- CaSrHf2O6 (calcium strontium hafnium oxide) [P4/mmm], at 5 GPa: DFT-PBEsol a 4.040 Å, unit cell dimension c 8.079 Å, ρ 7.312 g/cc, mean nearest-neighbour distance 2.182 Å, shortest Hf–neighbor distance in the first coordination shell 2.004 Å, maximum distance from Hf to its first-shell neighbors 2.035 Å